First-principles data

copper molybdate-III, biaxial ε∥ = -1%, (001) plane | AM05 | average DOS within approximately ±0.4 eV of the Fermi level: 0.409 states/eV per atom | largest atomic spin magnetic moment: 0.001 Bohr magnetons
ScZn4As2 in P4_2/mnm, no. 136 | DFT-HSE06 | average DOS within approximately ±0.4 eV of the Fermi level: 0.380 states/eV per atom
ZrNb2Si2C5 in P3m1, no. 156, P3m1 site ordering, fraction of unlike pairs = 20% | DFT-HSE06 | average DOS within approximately ±0.4 eV of the Fermi level: 0.226 states/eV per atom
C18H8N4Te2 in C2/m, no. 12, +2% (001) biaxial strain, out-of-plane dimension fixed | r2SCAN+D3(BJ) | average DOS within approximately ±0.4 eV of the Fermi level: 0.128 states/eV per atom | energy relative to the unstrained structure: 0.912 meV per atom | half-trace of the in-plane stress tensor (compression negative): 0.568 GPa
PdBr2 in Pa-3 | v2-sregTM | average DOS within approximately ±0.4 eV of the Fermi level: 0.625 states/eV per atom
Ru2CuAl6 in C2/c, no. 15, -0.5% uniaxial deformation along [010] | DFT-r2SCAN | average DOS within approximately ±0.4 eV of the Fermi level: 0.448 states/eV per atom | energy relative to the unstrained structure: 0.116 meV per atom | tension-positive uniaxial stress: -0.476 GPa
TaWN2 in P-3m1, no. 164 | DFT-r2SCAN | average DOS within approximately ±0.4 eV of the Fermi level: 0.353 states/eV per atom
Zr3Au3Zn3Al2Ga in P-1, no. 2, same cell size and shape as Ti3Au3Zn3Al2Ga | DFT-HSE06 | average DOS within approximately ±0.4 eV of the Fermi level: 0.357 states/eV per atom
Fe10CoPd in C2/m, no. 12 | DFT-r2SCAN | average DOS within approximately ±0.4 eV of the Fermi level: 0.535 states/eV per atom | spin polarization P close to the Fermi level: -52.00 % | largest atomic spin magnetic moment: 3.019 Bohr magnetons
Sn2C13Si in P3m1, no. 156 | DFT (LDA) | average DOS within approximately ±0.4 eV of the Fermi level: 0.143 states/eV per atom
PdCu4 in P42/m | WC | average DOS within approximately ±0.4 eV of the Fermi level: 0.325 states/eV per atom
MgMnCoPt in P-42m, +2% biaxial strain in the (100) plane | AM05 | average DOS within approximately ±0.4 eV of the Fermi level: 0.973 states/eV per atom | spin polarization P close to the Fermi level: -18.92 % | largest atomic spin magnetic moment: 3.291 Bohr magnetons
Co7Ni5 in Pmm2, +3% uniaxial strain along [001] | rev-vdW-DF2 | average DOS within approximately ±0.4 eV of the Fermi level: 1.199 states/eV per atom | spin polarization P close to the Fermi level: -60.69 % | largest atomic spin magnetic moment: 1.626 Bohr magnetons
orthorhombic chrome carbide | DFT-HSE06 | average DOS within approximately ±0.4 eV of the Fermi level: 0.381 states/eV per atom
InSb (indium antimonide) in Cmcm, no. 63, shear strain of +3% between the [010] and [100] directions | DFT-HSE06 | average DOS within approximately ±0.4 eV of the Fermi level: 0.329 states/eV per atom
Pd6AuCu2Sn3 in Pmmm, no. 47, -2.25% (010) biaxial strain, out-of-plane dimension fixed | DFT-PBEsol | average DOS within approximately ±0.4 eV of the Fermi level: 0.425 states/eV per atom | energy relative to the unstrained structure: 18.61 meV per atom | half-trace of the in-plane stress tensor (compression negative): -9.139 GPa
BaBi4O6Br2 in I4/mmm, no. 139 | DFT (LDA) | average DOS within approximately ±0.4 eV of the Fermi level: 0.174 states/eV per atom
Zr5Se6Te4 in P-3m1, no. 164, +1% (0001) biaxial strain, out-of-plane dimension fixed | rVV10 | average DOS within approximately ±0.4 eV of the Fermi level: 0.303 states/eV per atom | energy relative to the unstrained structure: 1.894 meV per atom | half-trace of the in-plane stress tensor (compression negative): 1.009 GPa
CoNiSi in Pnma, no. 62 | mTASK | average DOS within approximately ±0.4 eV of the Fermi level: 0.728 states/eV per atom
Ba3Sr2CaPd3Ag3 in C2, no. 5, biaxial ε∥ = +1%, (100) plane | TM | average DOS within approximately ±0.4 eV of the Fermi level: 0.532 states/eV per atom
Ti2TaMoC3 in P-1, no. 2, biaxial ε∥ = +1%, (010) plane | r2SCAN+D3(BJ)+SOC | average DOS within approximately ±0.4 eV of the Fermi level: 0.419 states/eV per atom
Cs2PbCrCl6 in Fm-3m, no. 225, ferromagnetic configuration | DFT-PBEsol | average DOS within approximately ±0.4 eV of the Fermi level: 0.202 states/eV per atom | spin polarization P close to the Fermi level: 100 % | largest atomic spin magnetic moment: 3.507 Bohr magnetons | Voigt–Reuss–Hill shear modulus: 13.69 GPa | E_Hill: 36.00 GPa | elastic modulus C11: 62.15 GPa
W5MoN6 in P3m1, no. 156, +2% (0001) biaxial strain, out-of-plane dimension fixed | DFT-HSE06 | average DOS within approximately ±0.4 eV of the Fermi level: 0.587 states/eV per atom
Mg3Y2Lu2Co2 in C2/m, no. 12, C2/m site ordering, fraction of unlike pairs = 42% | HISS | average DOS within approximately ±0.4 eV of the Fermi level: 0.555 states/eV per atom
Zr2Ti2Ru3N7 in R3m | optPBE-vdW | average DOS within approximately ±0.4 eV of the Fermi level: 0.355 states/eV per atom
Zr3TaAl2C2 in P-3m1 | rMGGAC | average DOS within approximately ±0.4 eV of the Fermi level: 0.328 states/eV per atom
Hf5PbSe8 in C2/m, no. 12, biaxial ε∥ = -2%, (100) plane | rVV10 | average DOS within approximately ±0.4 eV of the Fermi level: 0.450 states/eV per atom | energy relative to the unstrained structure: 7.663 meV per atom | half-trace of the in-plane stress tensor (compression negative): -2.713 GPa
InPd4BiSb2 in Cc, no. 9 | DFT-HSE06 | average DOS within approximately ±0.4 eV of the Fermi level: 0.346 states/eV per atom
Ti2V4MoWSi4 in Cm, no. 8 | r2SCAN+SOC | average DOS within approximately ±0.4 eV of the Fermi level: 0.666 states/eV per atom
Zr2Cd3Ga in Fmmm, no. 69 | DFT (LDA) | average DOS within approximately ±0.4 eV of the Fermi level: 0.628 states/eV per atom
U3O8 (triuranium octoxide) in P-31m, no. 162, shear strain of +5.4% between the [1-100] and [11-20] directions | DFT-PBEsol (remark: doubtful) | average DOS within approximately ±0.4 eV of the Fermi level: 1.006 states/eV per atom | spin polarization P close to the Fermi level: 62.52 %
RuCu3Al8 in C222, +3.6% biaxial strain in the (010) plane, other dimensions held | DFT-PBEsol | average DOS within approximately ±0.4 eV of the Fermi level: 0.431 states/eV per atom | half-trace of the in-plane stress tensor (compression negative): 7.253 GPa